Calculated properties

HSE06-D3(BJ)//r2SCAN+rVV10 run on α-cristobalite SiO2(101) with 4.9 single silanols per nm², reaction O-AlMe2* + AcOH → O-AlMe(OAc)* + CH4 (co-reactant's ligand exchange; following O-H* + AlMe3 → O-AlMe2* + CH4; the grafted Al is bonded to one O and one OH of the surface), 1.63 nm² cell (remark: r2SCAN+rVV10 missed its lab check on barriers) finished: activation energy from the adsorbed state = 0.38 eV, TS energy relative to isolated reactants = -0.62 eV, reverse activation barrier Ea,r with respect to the adsorbed products = 1.50 eV